HSE06 gives Ge-site Zn (Zn_Ge) in tetragonal germanium dioxide (charge -1, spin 1/2, about D2h symmetry, nucleus: O with 2 Ge at 1.80 Å and 1 Zn at 2.02 Å, 2.02 Å from the atom with the most spin, mean of 2 alike) an isotropic hyperfine parameter a for ¹⁷O of 7.11 MHz, a ¹⁷O dipolar hyperfine coupling T (A∥ = a_iso + 2T) of 0.14 MHz, a quadrupolar coupling constant χ of oxygen-17 of 7.01 MHz, an asymmetry parameter η of 0.70, a Voronoi spin population of the atom of -0.004 electrons and a s-orbital spin population in the atom's PAW sphere of -0.001 electrons. r²SCAN on HSE06 geometries predicts that O-site S (S_O) in baddeleyite (zirconia) (charge +1, spin 1/2, on the O site with 3 Zr at a mean 2.09 Å, about C1 symmetry, nucleus: O with 4 Zr at 2.14 to 2.33 Å, 2.95 Å from the atom with the most spin) (remark: this charge is never the stable one; in a test radical the isotropic part was over 25% off the all-electron value) has an isotropic hyperfine parameter a for ¹⁷O of -6.91 MHz and a ¹⁷O dipolar hyperfine coupling T (A∥ = a_iso + 2T) of -2.48 MHz.